Calculated properties

Calculations on the (100) surface of GaAlN2 in Pmn21 (4.8 Å film) with LDA yield a computed smallest direct gap of 1.497 eV.
Calculations on a substitutional antimony dopant in gray selenium (Se) (on 1 of 27 sublattice sites) with r²SCAN+D3(BJ) (remark: doubtful) yield a M$_{tot}$ per cell of 0.185 μ_B and a highest spin moment of any atom of 0.032 μ_B.
Calculations on MnZn4Se5 in R3m with GGA-PBE yield a highest spin moment of any atom of 4.204 μ_B.
Calculations on P(Se) (site 2 of 3) in ReMo3S5Se3 in Pm, monoclinic (1/6 substitution) with PBE+D3(BJ) yield an energy of substitution of 0.00 eV.
Experimentally, CrP (Pnma) has a formation enthalpy of -106.7 kJ/mol (298 K, relative to red phosphorus). Calculations on MnP-type CrP in Pnma with PET-OMat-S (machine-learned potential) yield a ΔE$_{f}$ of -0.56 eV/atom.
With GGA-PBE, we obtain for a substitutional zinc impurity at the gallium site (next to 3 As and 1 P) in Ga$_{3}$PAs$_{2}$ in P3m1 (on 1 of 12 sublattice sites) an energy of substitution of 0.69 eV.
Calculations on the BaFe$_{2}$P$_{2}$O$_{8}$(100) surface in P-1 (d$_{slab}$ = 12.1 Å) with r²SCAN yield an ionization potential of 4.44 eV.
Calculations on the SnGe$_{5}$(010) surface in Imm2 (6.2 Å thick hydrogen-passivated film) with GGA-PBEsol yield a slab thickness between the outermost non-H nuclei of 4.197 angstrom and a closest contact distance among atoms other than hydrogen of 2.437 angstrom.
Calculations on a substitutional bismuth impurity at the niobium site in Nb$_{3}$Mo$_{3}$C$_{5}$N in P31m (11.1% Bi-doped) with LDA (remark: doubtful: the result may owe much to the strain of another method's geometry) yield a DOS within ~0.4 eV of E$_{F}$ of 0.453 states/eV per atom.
Calculations on a neutral C vacancy in TiMoC2 in R-3m (28-atom cell, from the pure elements) with GGA-PBE yield an E$_{f}$ of -0.35 eV.
Calculations on InGaAlAs$_{3}$ in Imm2 with r²SCAN yield an average volume per atom of 24.6 A^3/atom.
Calculations on an ultrathin sheet of aluminium trichloride (AlCl3) with BLYP yield an ionization potential of 7.68 eV.